{"formula": "chalcopyrite AgInSe2", "sg": "I-42d", "case": "+0.8% uniaxial strain along [001]", "xc": "HSE06", "mean strain normal to the load axis [%]": -0.345}
{"formula": "NiTi", "sg": "P31m", "case": "-2% uniaxial strain along [0001]", "xc": "PBEsol", "mean strain normal to the load axis [%]": 0.798}
{"formula": "tetragonal Pt₄Ru₅", "sg": "I4/mmm", "case": "[110] axis strained uniaxially by +3%", "xc": "r2SCAN", "mean strain normal to the load axis [%]": -0.824}
{"formula": "Nb2Mo5", "sg": "I4/mmm", "case": "+0.8% uniaxial strain along [110]", "xc": "r2SCAN", "mean strain normal to the load axis [%]": -0.267}
{"formula": "GeS2", "sg": "I-42d", "case": "-1.5% uniaxial strain along [001]", "xc": "HSE06", "mean strain normal to the load axis [%]": 0.784}
{"formula": "chalcopyrite AgAlSe2", "sg": "I-42d", "case": "+1% uniaxial strain along [001]", "xc": "HSE06", "mean strain normal to the load axis [%]": -0.393}
{"formula": "hexagonal ZnMgSe₂", "sg": "P-6m2", "case": "[0001] axis strained uniaxially by +1%", "xc": "PBEsol", "mean strain normal to the load axis [%]": -0.223}
{"formula": "tetragonal MnLaSiN", "sg": "P4/nmm", "case": "[001] axis strained uniaxially by -2.4%", "xc": "PBEsol", "mean strain normal to the load axis [%]": 0.773}
{"formula": "hexagonal RuSc₆Te₂", "sg": "P-62m", "case": "[1-100] axis strained uniaxially by -2.25%", "xc": "r2SCAN", "mean strain normal to the load axis [%]": 1.110}
{"formula": "nickelphosphide (Ni₃P)", "case": "[001] axis strained uniaxially by -2.4%", "xc": "r2SCAN", "mean strain normal to the load axis [%]": 0.967}
{"formula": "kagome FeGe", "case": "[0001] axis strained uniaxially by -3%", "xc": "r2SCAN", "mean strain normal to the load axis [%]": 0.448}
{"formula": "W2N3", "sg": "P63/mmc", "case": "+2.4% uniaxial strain along [0001]", "xc": "r2SCAN+D3(BJ)", "mean strain normal to the load axis [%]": -0.045}
{"formula": "hexagonal In₂MgS₄", "sg": "P6₃mc", "case": "[1-100] axis strained uniaxially by +0.5%", "xc": "r2SCAN+D3(BJ)", "mean strain normal to the load axis [%]": -0.200}
{"formula": "rhombohedral Hg₄Mg₃Se₂Te₅", "sg": "R3m", "case": "[0001] axis strained uniaxially by +0.8%", "xc": "HSE06", "mean strain normal to the load axis [%]": -0.210}
{"formula": "trigonal Hf₃B₂N", "sg": "P-3m1", "case": "[0001] axis strained uniaxially by +2.4%", "xc": "r2SCAN", "mean strain normal to the load axis [%]": -0.578}
{"formula": "hexagonal ZnCsP", "sg": "P-6m2", "case": "[1-100] axis strained uniaxially by -1.6%", "xc": "HSE06", "mean strain normal to the load axis [%]": 0.308}
{"formula": "hexagonal SnTi₂", "sg": "P6₃/mmc", "case": "[11-20] axis strained uniaxially by +3%", "xc": "r2SCAN", "mean strain normal to the load axis [%]": -0.702}
{"formula": "hexagonal TiBaSe₃", "case": "[0001] axis strained uniaxially by -1%", "xc": "r2SCAN", "mean strain normal to the load axis [%]": 0.180}
{"formula": "tetragonal Al₂CuNiIr₂", "sg": "P4mm", "case": "[110] axis strained uniaxially by -2.4%", "xc": "r2SCAN", "mean strain normal to the load axis [%]": 0.725}
{"formula": "TiCr2AlC2", "sg": "P63/mmc", "case": "-1% uniaxial strain along [0001]", "xc": "PBEsol", "mean strain normal to the load axis [%]": 0.329}
{"formula": "Np2Te5", "sg": "P42/nmc", "case": "+0.5% uniaxial strain along [110]", "xc": "PBEsol", "mean strain normal to the load axis [%]": -0.184}
{"formula": "tetragonal Al₂NiRu₂", "sg": "I4mm", "case": "[001] axis strained uniaxially by +1.2%", "xc": "r2SCAN", "mean strain normal to the load axis [%]": -0.436}
{"formula": "rhombohedral Sn₄PbS₅", "sg": "R-3m", "case": "[0001] axis strained uniaxially by -1.2%", "xc": "PBEsol", "mean strain normal to the load axis [%]": 0.425}
{"formula": "BiVCl6", "sg": "R-3", "case": "-2% uniaxial strain along [0001]", "xc": "r2SCAN", "mean strain normal to the load axis [%]": 0.774}
{"formula": "rhombohedral BiIn₅Au₆", "sg": "R32", "case": "[1-100] axis strained uniaxially by +1.5%", "xc": "r2SCAN", "mean strain normal to the load axis [%]": -0.635}
{"formula": "tetragonal Zn₂PdAgTi₈", "sg": "I4/mmm", "case": "[001] axis strained uniaxially by +1%", "xc": "r2SCAN", "mean strain normal to the load axis [%]": -0.413}
{"formula": "rhombohedral SnPbO₃", "sg": "R-3", "case": "[1-100] axis strained uniaxially by +1.5%", "xc": "r2SCAN", "mean strain normal to the load axis [%]": -0.875}
{"formula": "rhombohedral Mn₂Cl₂BrI", "sg": "R3m", "case": "[0001] axis strained uniaxially by -0.5%", "xc": "r2SCAN+rVV10", "mean strain normal to the load axis [%]": 0.055}
{"formula": "ilmenite-type SnZnO₃", "case": "[0001] axis strained uniaxially by -0.5%", "xc": "r2SCAN", "mean strain normal to the load axis [%]": 0.110}
{"formula": "tetragonal IrCr₈", "sg": "I4/mmm", "case": "[001] axis strained uniaxially by -3%", "xc": "r2SCAN", "mean strain normal to the load axis [%]": 0.769}
{"formula": "L10 AlTi", "case": "[001] axis strained uniaxially by +0.5%", "xc": "r2SCAN", "mean strain normal to the load axis [%]": -0.151}
{"formula": "In2CS", "sg": "I-42d", "case": "+4.5% uniaxial strain along [110]", "xc": "HSE06", "mean strain normal to the load axis [%]": -1.377}